First-principles data

| Formula | Symmetry | System | Theory | F vacancy migration barrier from a machine-learned potential [eV] |
|---|---|---|---|---|
| PaOF2 | P6_3/mmc | ion: F, by: vacancy | the learned potential PET-OMat (on structures that it relaxed and DFT didn't) | 0.08 |